Computed values

Crystal & Symmetry & Theory & Remark & Enthalpy of mixing ΔH$_{mix}$ from the R-3m end members CsMgH$_3$ and RbMgH$_3$ [meV/atom] \\
\hline
rhombohedral Mg$_3$RbCs$_2$H$_9$ & #166 & HSE06 hybrid DFT & doubtful: it includes the strain energy of another functional's geometry & 0.489 \\